At the r2SCAN with half a core hole level, the O atom (of those within 4 Å) whose 1s level changes most at an O vacancy (charge +2) in In-Zn-O in the amorphous phase (In:Zn at. ratio 1:1) (remark: such values missed their lab check; a learned potential made the glass; some sites aren't minima in HSE06; some sites include a lasting rearrangement of the glass) shows a change in onset energy of an atom's O K-edge absorption on introducing the defect, highest of 32 sites of 0.55 eV, an O K-edge onset shift std. dev. (1σ, 32 sites) of 0.41 eV, an O K-edge onset shift relative to the same atom without the defect, averaged over the 9 sites bonded to 2 In and 2 Zn of -0.22 eV, an O K-edge XAS onset shift versus the same atom in the defect-free cell, averaged over 4 sites with 3 In neighbours of -0.12 eV, an O K-edge onset shift relative to the same atom without the defect, averaged over the 8 sites bonded to 3 In and 1 Zn of -0.17 eV and an O K-edge onset shift relative to the same atom without the defect, averaged over the 6 sites bonded to 1 In and 3 Zn of -0.01 eV.
At the LAK with a full core hole on r2SCAN geometries level, an O atom (of a hydroxyl; neighbours In at 2.23 Å (which has 5 O), In at 2.31 Å (5 O), In at 2.38 Å (5 O); H at 0.980 Å; 0.98 Å from the defect) at interstitial H (charge +1; as a hydroxyl; nearest metals In at 2.6 Å, In at 2.7 Å, In at 2.8 Å, In at 2.9 Å and In at 2.9 Å) in amorphous In2O3 (remark: such values missed their lab check; a learned potential made the glass) shows an O K-edge XANES onset shift (same atom, with defect minus without) of 2.34 eV and an O K-edge XANES centroid shift (same atom, with defect minus without) of 0.98 eV.
According to LAK with a full core hole on r2SCAN geometries, an O atom (neighbours Ga at 1.84 Å (which has 4 O), Ga at 1.86 Å (4 O), In at 2.13 Å (5 O); 2.41 Å from the defect) at an O vacancy (charge +2; the missing O was bonded to 2 In and 1 Ga; nearest metals Ga at 2.1 Å, In at 2.2 Å, In at 2.3 Å, In at 3.1 Å and Zn at 3.4 Å) in amorphous In-Ga-Zn oxide (In:Ga:Zn = 3:1:1) (remark: such values missed their lab check; a learned potential made the glass) has an O K-edge XANES onset shift (same atom, with defect minus without) of 0.32 eV and an O K-edge XANES centroid shift (same atom, with defect minus without) of -0.10 eV.
According to LAK with a full core hole on r2SCAN geometries, an O atom (neighbours Zn at 1.94 Å (which has 4 O), Zn at 1.97 Å (4 O), Zn at 1.98 Å (4 O), Zn at 2.05 Å (3 O); 2.85 Å from the defect) at an O vacancy (charge 0; the missing O was bonded to 4 Zn; nearest metals Zn at 1.3 Å, Zn at 1.7 Å, Zn at 1.8 Å, Zn at 2.9 Å and Zn at 3.5 Å) in Ga-Zn-O in the amorphous phase (Ga:Zn at. ratio 1:5) (remark: such values missed their lab check; a learned potential made the glass) has an O K-edge XANES onset shift (same atom, with defect minus without) of -0.38 eV and an O K-edge XANES centroid shift (same atom, with defect minus without) of 0.07 eV.
According to r2SCAN with a full core hole, an O atom (of a hydroxyl; neighbours Ga at 2.04 Å (which has 6 O), In at 2.32 Å (5 O), In at 2.39 Å (6 O); H at 0.971 Å; 0.97 Å from the defect) at interstitial H (charge +1; as a hydroxyl; nearest metals Ga at 2.4 Å, In at 2.6 Å, Ga at 2.9 Å, In at 2.9 Å and In at 3.1 Å) in amorphous In-Ga oxide (In:Ga = 2:1) (remark: such values missed their lab check; a learned potential made the glass) has an O K-edge XANES onset shift (same atom, with defect minus without) of 2.13 eV and an O K-edge XANES centroid shift (same atom, with defect minus without) of 0.70 eV.
At the r2SCAN with a full core hole level, an O atom (of a hydroxyl; neighbours Ga at 1.90 Å (which has 4 O), Ga at 2.04 Å (5 O); H at 0.982 Å; 0.98 Å from the defect) at interstitial H (charge +1; as a hydroxyl; nearest metals Ga at 2.3 Å, Ga at 2.4 Å, Ga at 2.6 Å, Zn at 2.6 Å and Ga at 3.1 Å) in Ga-Zn-O in the amorphous phase (Ga:Zn at. ratio 5:1) (remark: such values missed their lab check; a learned potential made the glass) shows an O K-edge XANES onset shift (same atom, with defect minus without) of 1.53 eV and an O K-edge XANES centroid shift (same atom, with defect minus without) of 0.80 eV.
At the LAK with a full core hole on r2SCAN geometries level, an O atom (neighbours Ga at 1.75 Å (which has 4 O), Ga at 1.76 Å (4 O); 1.56 Å from the defect) at an O vacancy (charge +2; the missing O was bonded to 2 Ga; nearest metals Ga at 2.7 Å, Ga at 2.7 Å, Ga at 2.9 Å, Ga at 2.9 Å and Ga at 3.4 Å) in In-Ga-O in the amorphous phase (In:Ga at. ratio 1:5) (remark: such values missed their lab check; a learned potential made the glass; includes a lasting rearrangement of the glass) shows an O K-edge XANES onset shift (same atom, with defect minus without) of -1.43 eV and an O K-edge XANES centroid shift (same atom, with defect minus without) of -0.34 eV.
At the r2SCAN with a full core hole level, an O atom (neighbours Ga at 1.82 Å (which has 4 O), In at 2.13 Å (6 O), In at 2.31 Å (5 O); 2.36 Å from the defect) at an O vacancy (charge 0; the missing O was bonded to 2 Ga and 1 Zn; nearest metals Ga at 1.4 Å, Ga at 1.5 Å, Zn at 2.1 Å, Ga at 2.8 Å and Ga at 3.7 Å) in amorphous indium gallium zinc oxide with an atomic ratio of In:Ga:Zn = 2:1:1 (remark: such values missed their lab check; a learned potential made the glass) shows an O K-edge XANES onset shift (same atom, with defect minus without) of -0.10 eV and an O K-edge XANES centroid shift (same atom, with defect minus without) of -0.17 eV.
At the r2SCAN with a full core hole level, an O atom (of a hydroxyl; neighbours Ga at 1.87 Å (which has 5 O), Ga at 1.98 Å (5 O); H at 0.964 Å; 0.96 Å from the defect) at interstitial H (charge +1; as a hydroxyl; nearest metals Ga at 2.5 Å, Ga at 2.5 Å, Ga at 2.8 Å, Ga at 2.8 Å and In at 3.0 Å) in amorphous indium gallium zinc oxide with an atomic ratio of In:Ga:Zn = 1:4:1 (remark: such values missed their lab check; a learned potential made the glass) shows an O K-edge XANES onset shift (same atom, with defect minus without) of 1.82 eV and an O K-edge XANES centroid shift (same atom, with defect minus without) of 0.81 eV.
According to r2SCAN with half a core hole, an O atom (neighbours Zn at 1.94 Å (which has 4 O), Zn at 2.05 Å (4 O), In at 2.07 Å (5 O), Zn at 2.13 Å (4 O); 1.94 Å from the defect) at an O vacancy (charge +2; the missing O was bonded to 1 In, 1 Ga and 1 Zn; nearest metals Zn at 1.9 Å, In at 2.2 Å, Zn at 2.5 Å, Ga at 3.1 Å and Zn at 3.4 Å) in amorphous InGaZnO4 cooled from the melt at 270 K/ps (remark: such values missed their lab check; a learned potential made the glass; includes a lasting rearrangement of the glass) has an O K-edge XANES onset shift (same atom, with defect minus without) of 0.48 eV and an O K-edge XANES centroid shift (same atom, with defect minus without) of 0.67 eV.
At the r2SCAN with a full core hole level, an O atom (of a hydroxyl; neighbours In at 2.16 Å (which has 6 O), In at 2.22 Å (5 O), Zn at 2.28 Å (5 O); H at 0.964 Å; 0.96 Å from the defect) at interstitial H (charge +1; as a hydroxyl; nearest metals In at 2.7 Å, In at 2.8 Å, Zn at 2.8 Å, Zn at 2.8 Å and Ga at 3.1 Å) in amorphous indium gallium zinc oxide with an atomic ratio of In:Ga:Zn = 2:1:3 (remark: such values missed their lab check; a learned potential made the glass; includes a lasting rearrangement of the glass) shows an O K-edge XANES onset shift (same atom, with defect minus without) of 1.74 eV and an O K-edge XANES centroid shift (same atom, with defect minus without) of 1.14 eV.
At the LAK with a full core hole on r2SCAN geometries level, an O atom (of a hydroxyl; neighbours Zn at 1.97 Å (which has 5 O), Zn at 2.05 Å (5 O), Zn at 2.09 Å (5 O); H at 0.969 Å; 0.97 Å from the defect) at interstitial H (charge +1; as a hydroxyl; nearest metals Zn at 2.4 Å, Zn at 2.5 Å, Zn at 2.5 Å, Zn at 2.6 Å and Zn at 2.6 Å) in amorphous In-Zn oxide (In:Zn = 1:5) (remark: such values missed their lab check; a learned potential made the glass; includes a lasting rearrangement of the glass) shows an O K-edge XANES onset shift (same atom, with defect minus without) of 1.23 eV and an O K-edge XANES centroid shift (same atom, with defect minus without) of 1.27 eV.